Relaxed structures from a DFT study of interstitial Be at the Ga core of the 90° Shockley partial in GaSb (F-43m)

They can include metastable forms and reference structures, such as a clean host or a free molecule. Learned potentials proposed many of the starting structures, and made any amorphous part.

The defect in the dipole's cell (BeGa288Sb288, charge +1, net moment 1 μB), relaxed in r2SCAN:
577
Lattice="21.2393 -21.3152 0.0118 23.7565 21.3152 -0.032 0 0 17.3492" pbc="T T T"
Sb 22.113 -18.208 0.034
Ga 24.583 -17.305 0.037
Sb 24.48 -14.652 0.023
Sb 16.971 -14.645 0.025
Ga 19.477 -13.753 0.027
Ga 26.941 -13.717 0.02
Sb 11.884 -11.109 0.032
Sb 19.442 -11.089 0.016
Sb 26.911 -11.081 0.004
Ga 14.406 -10.206 0.004
Ga 21.95 -10.207 0.011
Sb 21.984 -7.547 0.003
Ga 9.304 -6.652 0.031
Ga 16.983 -6.656 -0.001
Ga 24.491 -6.657 -0.002
Ga 31.898 -6.729 0.008
Sb 31.927 -4.094 -0.004
Sb 39.186 -4.07 -0.001
Sb 9.208 -3.981 0.043
Sb 24.611 -3.996 -0.008
Ga 4.141 -3.105 0.036
Sb 41.339 -0.466 -0.002
Ga 38.827 0.394 -0.002
Sb 38.344 3.045 0.019
Sb 22.872 3.108 -0.015
Sb 8.248 3.163 0.013
Ga 25.4 4.01 -0.012
Ga 40.834 4.008 0.01
Sb 33.103 6.593 0.022
Sb 18.11 6.748 -0.006
Sb 25.512 6.667 -0.007
Ga 28.036 7.543 0
Ga 35.635 7.508 0.007
Ga 20.596 7.605 -0.011
Sb 13.131 10.198 -0.016
Sb 20.592 10.242 -0.003
Sb 28.069 10.207 0.001
Ga 15.617 11.062 0.019
Ga 23.08 11.125 -0.008
Ga 30.587 11.086 0.017
Sb 23.028 13.775 -0.007
Sb 30.553 13.757 0.006
Ga 18.046 14.605 -0.009
Ga 25.519 14.659 -0.004
Sb 25.406 17.314 -0.006
Ga 20.389 18.19 -0.003
Ga 34.408 -3.276 0.141
Sb 3.763 -0.45 0.136
Ga 1.22 0.45 0.062
Ga 8.453 0.507 0.14
Ga 33.086 3.898 0.06
Sb 15.581 13.693 0.056
Sb 34.879 -0.715 0.552
Be 11.838 0.658 1.805
Ga 13.169 -6.597 2.119
Sb 13.226 -3.91 2.067
Ga 15.826 -3.05 2.11
Sb 37.506 -0.572 2.067
Sb 31.082 -0.503 2.113
Sb 16.254 -0.396 2.146
Sb 23.734 -0.447 2.143
Ga 18.807 0.458 2.138
Ga 26.289 0.454 2.09
Sb 11.862 3.087 2.055
Sb 26.649 3.101 2.145
Ga 14.306 4.093 2.131
Ga 9.411 7.604 2.124
Sb 18.382 -18.199 2.2
Ga 20.867 -17.295 2.204
Sb 20.749 -14.642 2.192
Sb 28.185 -14.607 2.173
Ga 15.657 -13.804 2.195
Ga 23.238 -13.754 2.189
Sb 15.653 -11.113 2.183
Sb 23.199 -11.1 2.177
Sb 30.63 -11.09 2.151
Ga 33.129 -10.274 2.16
Ga 10.623 -10.185 2.204
Ga 18.174 -10.212 2.187
Ga 25.686 -10.202 2.177
Sb 33.117 -7.654 2.158
Sb 25.712 -7.553 2.167
Sb 10.628 -7.487 2.198
Sb 18.214 -7.536 2.185
Ga 20.742 -6.66 2.174
Ga 28.207 -6.68 2.157
Sb 5.449 -3.973 2.21
Sb 20.867 -3.996 2.175
Sb 28.3 -4.026 2.155
Ga 30.793 -3.16 2.171
Ga 37.996 -3.166 2.174
Ga 23.396 -3.096 2.159
Ga 42.513 0.462 2.169
Sb 4.585 3.102 2.196
Sb 19.167 3.106 2.163
Ga 36.953 3.839 2.188
Ga 21.671 4.007 2.159
Ga 29.222 3.959 2.153
Ga 7.008 4.076 2.17
Sb 29.304 6.634 2.16
Sb 36.89 6.553 2.171
Sb 14.342 6.718 2.161
Sb 21.775 6.664 2.16
Ga 31.849 7.491 2.205
Ga 16.841 7.553 2.167
Ga 24.276 7.564 2.162
Sb 16.851 10.188 2.18
Sb 24.311 10.223 2.164
Sb 31.869 10.187 2.184
Ga 19.329 11.092 2.166
Ga 26.817 11.113 2.167
Sb 19.285 13.739 2.166
Sb 26.787 13.776 2.168
Ga 21.761 14.637 2.163
Ga 29.294 14.675 2.178
Sb 21.647 17.287 2.158
Ga 24.115 18.191 2.161
Sb 23.774 20.85 2.181
Ga 35.587 -6.785 2.258
Sb 35.568 -4.161 2.324
Ga 7.952 -3.03 2.253
Ga 5.061 0.46 2.293
Sb 34.303 2.984 2.271
Sb 7.654 -0.363 2.487
Ga 33.55 0.411 2.524
Sb 12.549 -0.376 3.887
Ga 29.876 0.435 4.245
Ga 38.775 0.443 4.211
Sb 19.45 -11.097 4.349
Sb 26.907 -11.116 4.342
Ga 14.395 -10.175 4.344
Ga 21.956 -10.213 4.346
Ga 29.388 -10.248 4.326
Sb 21.989 -7.555 4.337
Sb 29.385 -7.619 4.327
Sb 14.412 -7.481 4.323
Ga 31.883 -6.841 4.324
Ga 24.491 -6.659 4.334
Ga 16.95 -6.599 4.339
Sb 31.889 -4.228 4.314
Sb 24.608 -4.004 4.324
Sb 39.213 -4.05 4.345
Sb 17.033 -3.916 4.338
Ga 19.611 -3.08 4.329
Ga 27.115 -3.117 4.321
Ga 12.026 -2.983 4.254
Sb 27.387 -0.463 4.299
Sb 41.32 -0.464 4.323
Ga 15.053 0.47 4.336
Ga 22.501 0.459 4.32
Sb 15.445 3.112 4.289
Sb 22.878 3.104 4.323
Sb 30.445 3.052 4.348
Sb 38.34 3.083 4.348
Ga 17.942 3.998 4.321
Ga 25.409 4.004 4.314
Ga 40.845 4.006 4.332
Ga 10.672 4.121 4.278
Sb 18.042 6.647 4.332
Sb 10.666 6.742 4.266
Sb 25.523 6.668 4.323
Ga 20.534 7.542 4.324
Ga 35.635 7.495 4.344
Ga 13.139 7.606 4.329
Ga 28.048 7.555 4.323
Sb 13.129 10.225 4.331
Sb 20.563 10.192 4.327
Sb 28.09 10.228 4.33
Ga 23.051 11.095 4.332
Ga 30.613 11.131 4.342
Sb 23.01 13.749 4.333
Sb 30.613 13.821 4.339
Ga 18.055 14.621 4.34
Ga 25.5 14.638 4.334
Sb 25.381 17.293 4.332
Ga 20.419 18.199 4.33
Sb 22.122 -18.205 4.372
Ga 24.593 -17.302 4.378
Sb 24.479 -14.654 4.359
Sb 16.979 -14.649 4.359
Ga 19.484 -13.758 4.359
Ga 26.951 -13.758 4.357
Sb 11.884 -11.118 4.366
Ga 9.377 -6.522 4.373
Sb 9.387 -3.809 4.381
Ga 4.107 -3.123 4.369
Sb 3.744 -0.464 4.387
Sb 19.927 -0.429 4.361
Ga 1.237 0.457 4.356
Sb 8.21 3.23 4.352
Ga 33.073 3.875 4.445
Sb 33.1 6.576 4.401
Ga 15.626 11.049 4.355
Sb 15.605 13.674 4.386
Ga 34.307 -3.291 4.494
Ga 8.777 0.669 4.768
Sb 33.849 -0.696 4.987
Ga 11.049 0.638 5.791
Sb 31.196 -0.663 6.247
Sb 37.719 -0.487 6.429
Sb 11.833 3.128 6.403
Sb 18.371 -18.204 6.54
Ga 20.862 -17.305 6.543
Sb 20.745 -14.649 6.532
Sb 28.19 -14.61 6.537
Ga 23.238 -13.764 6.531
Ga 15.707 -13.748 6.524
Sb 15.676 -11.076 6.509
Sb 23.194 -11.109 6.518
Sb 30.639 -11.104 6.489
Ga 10.624 -10.181 6.532
Ga 18.192 -10.19 6.509
Ga 25.682 -10.217 6.51
Ga 33.125 -10.246 6.512
Sb 25.703 -7.57 6.504
Sb 33.116 -7.622 6.517
Sb 10.629 -7.483 6.535
Sb 18.223 -7.523 6.493
Ga 20.749 -6.653 6.498
Ga 28.199 -6.714 6.502
Ga 13.158 -6.559 6.501
Sb 28.267 -4.071 6.494
Sb 5.417 -4.014 6.527
Sb 20.869 -3.994 6.484
Sb 13.201 -3.863 6.491
Ga 30.755 -3.256 6.46
Ga 37.974 -3.151 6.502
Ga 7.906 -3.063 6.533
Ga 23.398 -3.098 6.488
Ga 15.792 -3.008 6.537
Sb 23.721 -0.449 6.479
Ga 18.645 0.456 6.537
Ga 26.238 0.474 6.471
Ga 42.55 0.461 6.478
Sb 4.595 3.113 6.533
Sb 19.13 3.091 6.491
Sb 26.626 3.114 6.492
Ga 14.307 4.027 6.471
Ga 21.645 3.993 6.484
Ga 29.181 3.998 6.485
Ga 37.052 3.986 6.531
Ga 7.036 4.073 6.545
Sb 14.339 6.668 6.48
Sb 21.762 6.652 6.492
Sb 29.287 6.662 6.501
Sb 36.955 6.654 6.514
Ga 16.827 7.538 6.502
Ga 24.268 7.546 6.49
Ga 31.827 7.532 6.535
Ga 9.428 7.576 6.458
Sb 16.849 10.176 6.52
Sb 24.303 10.205 6.497
Sb 31.862 10.215 6.517
Ga 19.331 11.072 6.497
Ga 26.809 11.09 6.499
Sb 19.298 13.716 6.494
Sb 26.771 13.751 6.5
Ga 21.767 14.642 6.504
Ga 29.275 14.641 6.502
Sb 21.661 17.296 6.501
Ga 24.131 18.202 6.507
Sb 23.839 20.867 6.517
Ga 35.603 -6.79 6.563
Sb 35.577 -4.162 6.615
Ga 4.837 0.451 6.593
Sb 34.533 3.05 6.617
Sb 7.31 -0.449 6.658
Sb 16.027 -0.345 6.667
Ga 35.276 0.476 6.882
Sb 11.046 -0.433 8.266
Ga 30.13 0.442 8.508
Sb 14.439 -7.512 8.648
Sb 17.096 -3.98 8.65
Ga 11.702 -3.026 8.573
Sb 19.995 -0.455 8.63
Sb 27.543 -0.46 8.567
Ga 38.903 0.426 8.58
Ga 22.516 0.461 8.631
Sb 30.483 3.084 8.623
Ga 10.677 4.097 8.574
Sb 10.659 6.716 8.624
Ga 13.14 7.57 8.643
Sb 22.13 -18.205 8.716
Ga 24.604 -17.304 8.713
Sb 16.975 -14.64 8.7
Sb 24.494 -14.65 8.701
Ga 19.481 -13.748 8.697
Ga 26.959 -13.718 8.695
Sb 11.883 -11.099 8.706
Sb 19.443 -11.084 8.685
Sb 26.926 -11.079 8.683
Ga 14.403 -10.194 8.678
Ga 21.951 -10.204 8.682
Ga 29.423 -10.227 8.668
Sb 29.436 -7.579 8.671
Sb 21.983 -7.545 8.671
Ga 24.491 -6.655 8.669
Ga 31.922 -6.7 8.678
Ga 9.297 -6.637 8.704
Ga 16.977 -6.644 8.668
Sb 31.97 -4.052 8.671
Sb 39.208 -4.093 8.652
Sb 9.205 -3.973 8.71
Sb 24.611 -3.995 8.658
Ga 4.142 -3.112 8.713
Ga 19.648 -3.103 8.657
Ga 27.123 -3.1 8.652
Sb 41.393 -0.465 8.656
Sb 8.271 3.101 8.68
Sb 22.862 3.106 8.655
Sb 38.354 3.058 8.691
Sb 15.53 3.233 8.664
Ga 33.088 3.901 8.724
Ga 25.391 4.009 8.658
Ga 40.847 4.015 8.683
Ga 18.009 4.063 8.66
Sb 33.104 6.596 8.691
Sb 18.076 6.694 8.668
Sb 25.507 6.665 8.665
Ga 28.032 7.541 8.673
Ga 35.632 7.519 8.677
Ga 20.561 7.574 8.663
Sb 13.132 10.192 8.651
Sb 20.578 10.219 8.67
Sb 28.066 10.205 8.674
Ga 15.617 11.056 8.687
Ga 23.068 11.108 8.668
Ga 30.583 11.086 8.689
Sb 15.587 13.688 8.725
Sb 23.024 13.761 8.672
Sb 30.551 13.756 8.679
Ga 18.058 14.585 8.657
Ga 25.515 14.65 8.673
Sb 25.407 17.306 8.675
Ga 20.405 18.185 8.668
Ga 34.473 -3.263 8.83
Sb 3.774 -0.456 8.814
Ga 8.582 0.425 8.789
Ga 1.245 0.453 8.756
Ga 14.942 0.674 8.966
Sb 34.995 -0.682 9.314
Ga 12.675 0.642 10.026
Sb 37.607 -0.653 10.614
Sb 13.226 -3.859 10.693
Ga 26.298 0.458 10.744
Sb 11.923 3.139 10.689
Sb 23.2 -11.097 10.849
Sb 30.641 -11.126 10.837
Ga 33.128 -10.277 10.824
Ga 25.688 -10.199 10.848
Sb 33.114 -7.657 10.829
Sb 18.213 -7.539 10.849
Sb 25.714 -7.549 10.838
Ga 20.74 -6.662 10.841
Ga 28.211 -6.676 10.829
Ga 13.17 -6.553 10.783
Sb 20.87 -3.999 10.832
Sb 28.304 -4.02 10.822
Ga 38.003 -3.265 10.84
Ga 30.799 -3.154 10.841
Ga 23.398 -3.095 10.823
Ga 15.856 -3.046 10.802
Sb 31.089 -0.496 10.765
Sb 16.423 -0.429 10.848
Sb 23.751 -0.448 10.783
Ga 18.916 0.458 10.839
Ga 42.505 0.468 10.849
Sb 19.167 3.11 10.828
Sb 26.653 3.104 10.81
Ga 36.936 3.851 10.848
Ga 21.665 4.011 10.829
Ga 29.225 3.96 10.823
Ga 7.04 4.053 10.815
Ga 14.319 4.169 10.795
Sb 29.306 6.636 10.831
Sb 36.886 6.563 10.839
Sb 21.775 6.665 10.831
Sb 14.369 6.772 10.832
Ga 9.436 7.553 10.807
Ga 16.865 7.578 10.836
Ga 24.276 7.564 10.835
Sb 24.31 10.221 10.84
Ga 19.34 11.101 10.84
Ga 26.816 11.111 10.842
Sb 19.291 13.744 10.844
Sb 26.786 13.772 10.845
Ga 21.766 14.64 10.84
Sb 21.649 17.29 10.838
Ga 24.117 18.193 10.839
Sb 18.388 -18.195 10.874
Ga 20.874 -17.291 10.876
Sb 20.75 -14.638 10.864
Sb 28.198 -14.627 10.851
Ga 15.656 -13.798 10.867
Ga 23.24 -13.751 10.86
Sb 15.65 -11.107 10.855
Ga 10.625 -10.17 10.877
Ga 18.174 -10.212 10.856
Sb 10.634 -7.47 10.867
Ga 35.591 -6.815 10.933
Sb 5.449 -3.982 10.889
Ga 7.955 -3.05 10.924
Sb 34.289 3.001 10.948
Sb 4.604 3.098 10.877
Ga 31.85 7.499 10.873
Sb 16.864 10.204 10.852
Sb 31.872 10.195 10.854
Ga 29.293 14.669 10.853
Sb 23.77 20.851 10.863
Sb 35.562 -4.19 11.019
Ga 5.062 0.454 10.963
Sb 7.645 -0.388 11.11
Ga 33.549 0.428 11.217
Sb 12.69 -0.374 12.587
Ga 12.072 -2.977 12.916
Ga 29.886 0.43 12.916
Ga 38.636 0.439 12.924
Sb 15.467 3.126 12.937
Ga 10.686 4.034 12.861
Sb 22.122 -18.204 13.045
Ga 24.593 -17.299 13.045
Sb 16.968 -14.655 13.03
Sb 24.476 -14.653 13.031
Ga 19.477 -13.762 13.03
Ga 26.949 -13.759 13.02
Sb 11.885 -11.114 13.037
Sb 19.445 -11.1 13.02
Sb 26.905 -11.117 13.013
Ga 29.39 -10.257 12.997
Ga 14.394 -10.166 13.015
Ga 21.951 -10.215 13.017
Sb 21.986 -7.556 13.007
Sb 29.382 -7.626 12.998
Sb 14.413 -7.467 12.986
Ga 31.88 -6.848 12.998
Ga 24.488 -6.656 13.004
Ga 16.963 -6.623 13.016
Ga 9.388 -6.514 13.046
Sb 31.878 -4.234 12.987
Sb 39.203 -4.061 13.045
Sb 17.065 -3.95 13.005
Sb 24.607 -4.001 12.991
Ga 4.109 -3.125 13.044
Ga 19.642 -3.095 13.002
Ga 27.113 -3.109 12.987
Sb 20.07 -0.453 13.014
Sb 27.388 -0.456 12.963
Sb 41.217 -0.465 12.952
Ga 1.225 0.457 13.039
Ga 15.192 0.461 12.986
Ga 22.599 0.461 12.99
Sb 22.9 3.112 12.985
Sb 30.443 3.052 13.022
Sb 38.316 3.089 13.006
Ga 17.959 4.009 12.989
Ga 25.424 4.01 12.984
Ga 40.837 3.999 13
Sb 10.694 6.68 12.974
Sb 18.057 6.658 13.002
Sb 25.532 6.673 12.995
Ga 35.633 7.498 13.018
Ga 13.143 7.623 12.991
Ga 20.547 7.55 13
Ga 28.056 7.559 12.996
Sb 13.12 10.237 13.004
Sb 20.569 10.2 13.005
Sb 28.096 10.232 13.003
Ga 15.627 11.041 13.028
Ga 23.057 11.099 13.008
Ga 30.619 11.135 13.015
Sb 23.011 13.753 13.011
Sb 30.622 13.826 13.012
Ga 18.051 14.61 13.021
Ga 25.501 14.64 13.01
Sb 25.381 17.295 13.011
Ga 20.4 18.201 13.002
Sb 9.412 -3.797 13.051
Sb 3.738 -0.467 13.058
Sb 8.206 3.216 13.05
Ga 33.063 3.894 13.124
Sb 33.095 6.59 13.072
Sb 15.602 13.662 13.068
Ga 34.293 -3.294 13.179
Ga 8.653 0.643 13.4
Sb 33.797 -0.699 13.649
Ga 10.971 0.62 14.362
Sb 31.171 -0.68 14.936
Ga 30.737 -3.276 15.137
Ga 42.459 0.449 15.144
Sb 19.179 3.114 15.15
Ga 14.392 4.119 15.111
Sb 14.359 6.738 15.148
Ga 9.426 7.565 15.13
Sb 18.354 -18.207 15.209
Ga 20.849 -17.31 15.211
Sb 20.734 -14.653 15.205
Sb 28.18 -14.596 15.208
Ga 15.703 -13.751 15.199
Ga 23.227 -13.766 15.202
Sb 15.675 -11.078 15.179
Sb 23.185 -11.111 15.191
Sb 30.636 -11.115 15.161
Ga 33.12 -10.251 15.191
Ga 10.63 -10.182 15.208
Ga 18.194 -10.2 15.188
Ga 25.674 -10.219 15.179
Sb 25.694 -7.571 15.175
Sb 33.106 -7.63 15.195
Sb 10.64 -7.48 15.208
Sb 18.23 -7.536 15.174
Ga 35.593 -6.8 15.239
Ga 20.754 -6.66 15.176
Ga 28.188 -6.714 15.168
Ga 13.174 -6.562 15.18
Sb 28.248 -4.071 15.163
Sb 5.421 -4.015 15.203
Sb 20.884 -4.001 15.164
Sb 13.233 -3.857 15.164
Ga 37.943 -3.152 15.195
Ga 7.922 -3.088 15.203
Ga 23.411 -3.098 15.165
Ga 15.847 -3.048 15.206
Sb 23.754 -0.45 15.175
Sb 37.638 -0.492 15.161
Sb 16.298 -0.397 15.201
Ga 18.85 0.465 15.172
Ga 26.266 0.473 15.158
Sb 4.582 3.116 15.207
Sb 11.901 3.139 15.181
Sb 26.631 3.116 15.168
Ga 21.685 4.008 15.151
Ga 29.184 3.998 15.163
Ga 37.04 3.978 15.214
Ga 7.013 4.094 15.221
Sb 36.952 6.648 15.186
Sb 21.781 6.665 15.166
Sb 29.291 6.664 15.176
Ga 31.829 7.535 15.214
Ga 16.86 7.566 15.171
Ga 24.285 7.554 15.165
Sb 16.858 10.197 15.198
Sb 24.311 10.212 15.172
Sb 31.866 10.218 15.194
Ga 19.34 11.089 15.173
Ga 26.817 11.094 15.173
Sb 19.296 13.73 15.18
Sb 26.776 13.755 15.175
Ga 29.281 14.64 15.175
Ga 21.763 14.654 15.176
Sb 21.649 17.309 15.177
Ga 24.12 18.209 15.178
Sb 23.78 20.868 15.174
Sb 35.552 -4.177 15.297
Sb 7.292 -0.47 15.346
Ga 4.816 0.456 15.264
Sb 34.515 3.064 15.286
Ga 35.17 0.478 15.555
Ga 12.923 1.162 16.826
Sb 10.929 -0.54 17.069
Ga 30.134 0.44 17.205
Ga 29.404 -10.227 17.329
Sb 29.412 -7.587 17.338
Sb 14.445 -7.524 17.326
Sb 17.114 -3.99 17.339
Ga 11.752 -3.131 17.293
Ga 19.666 -3.108 17.338
Ga 27.123 -3.102 17.334
Sb 20.021 -0.46 17.339
Sb 27.548 -0.462 17.262
Ga 22.539 0.461 17.329
Ga 15.308 0.79 17.338
Sb 30.481 3.083 17.303
Sb 15.638 3.375 17.32
Ga 10.668 4.133 17.321
Ga 18.13 4.135 17.332
Sb 10.655 6.746 17.308
Ga 13.144 7.578 17.33
